Calculated properties

crystal; symmetry; system; functional; result
D019 titanium trialuminide; -; -; DFT (r2SCAN); "lattice constant a 5.532 Å; lattice constant c 4.711 Å"
Ta5Si3; Fmmm; Zn substituting for Si (9-fold site), 1 in 12; DFT (r2SCAN); "lattice constant a 9.233 Å; lattice constant b 9.234 Å; lattice constant c 11.89 Å; mean distance from the doped site to its 9 nearest neighbours 2.598 Å; change in volume per atom 0.298 %"